Computed values

Within r2SCAN+rVV10, SiF4 adsorbed on bare TiN(111), ending in Ti (coverage 1.08 per nm², intact) (remark: the slab's magnetism is unchecked; the slab's magnetism is probably much exaggerated; at best metastable, as a reacted form is lower in r2SCAN+rVV10) is found to have a shortest F(adsorbate)-Ti(surface) bond length of 2.11 Å and a largest change in Si-F bond length on adsorption of 0.220 Å.